## PbGaF7 [Imma, #74]
HSE06 hybrid DFT results
theoretical band gap E_g: 5.21 eV